First-principles data

| formula | case | functional | remark | energy relative to 0.875 perovskite SrTiO3 + 0.125 perovskite CaTiO3 [meV per formula unit] |
|---|---|---|---|---|
| Ca-substituted perovskite SrTiO3 (1 Ca on Sr sites per 8 formula units) | stress-free | HSE06 on r²SCAN+rVV10 geometries | not checked against measurements | 32.3 |